{"compound": "ScNbSi", "space_group": "I4/mmm", "method": "r²SCAN", "ε2 at 0.5 eV excluding the intraband (Drude) term": 90, "ε2 at 0.75 eV excluding the intraband (Drude) term": 45, "ε2 at 1 eV excluding the intraband (Drude) term": 26, "ε2 at 1.25 eV excluding the intraband (Drude) term": 21, "ε2 at 1.5 eV excluding the intraband (Drude) term": 20, "ε2 at 2 eV excluding the intraband (Drude) term": 20}
{"compound": "ScZrPt4Ga2", "space_group": "P-6m2", "method": "r²SCAN", "ε2 at 3 eV excluding the intraband (Drude) term": 18, "ε2 at 5 eV excluding the intraband (Drude) term": 10}
{"compound": "BaMgGa2Sn2", "space_group": "P-3m1", "method": "r²SCAN", "ε2 at 0.5 eV excluding the intraband (Drude) term": 59, "ε2 at 0.75 eV excluding the intraband (Drude) term": 45, "ε2 at 1 eV excluding the intraband (Drude) term": 36, "ε2 at 1.25 eV excluding the intraband (Drude) term": 32, "ε2 at 1.5 eV excluding the intraband (Drude) term": 33, "ε2 at 2 eV excluding the intraband (Drude) term": 31}
{"compound": "HfAuB", "space_group": "Cmcm", "method": "r²SCAN", "ε2 at 3 eV excluding the intraband (Drude) term": 14, "ε2 at 5 eV excluding the intraband (Drude) term": 8.5}
{"compound": "D022-ordered CrNi3", "method": "r²SCAN", "ε2 at 3 eV excluding the intraband (Drude) term": 20, "ε2 at 5 eV excluding the intraband (Drude) term": 6.0}
{"compound": "BaCa2Pt7B2", "space_group": "R-3m", "method": "r²SCAN", "ε2 at 3 eV excluding the intraband (Drude) term": 9.7, "ε2 at 5 eV excluding the intraband (Drude) term": 6.3}
{"compound": "La2Cu2AsO2S", "space_group": "P4mm", "method": "r²SCAN", "ε2 at 3 eV excluding the intraband (Drude) term": 2.0, "ε2 at 5 eV excluding the intraband (Drude) term": 4.1}
{"compound": "La2Ag4GaAl3", "space_group": "P-4m2", "method": "r²SCAN", "ε2 at 3 eV excluding the intraband (Drude) term": 6.8, "ε2 at 5 eV excluding the intraband (Drude) term": 8.3}
{"compound": "V4W3Mo4", "space_group": "I4/mmm", "method": "r²SCAN", "ε2 at 3 eV excluding the intraband (Drude) term": 22, "ε2 at 5 eV excluding the intraband (Drude) term": 17}
{"compound": "ScAlGe2", "space_group": "P4/mmm", "method": "r²SCAN", "ε2 at 3 eV excluding the intraband (Drude) term": 17, "ε2 at 5 eV excluding the intraband (Drude) term": 9.0}
{"compound": "NbNiIrAl", "space_group": "I-4m2", "method": "r²SCAN", "ε2 at 0.5 eV excluding the intraband (Drude) term": 16, "ε2 at 0.75 eV excluding the intraband (Drude) term": 18, "ε2 at 1 eV excluding the intraband (Drude) term": 26, "ε2 at 1.25 eV excluding the intraband (Drude) term": 33, "ε2 at 1.5 eV excluding the intraband (Drude) term": 32, "ε2 at 2 eV excluding the intraband (Drude) term": 29}
{"compound": "ZrPt2Ag", "space_group": "I4/mmm", "method": "r²SCAN", "ε2 at 3 eV excluding the intraband (Drude) term": 17, "ε2 at 5 eV excluding the intraband (Drude) term": 13}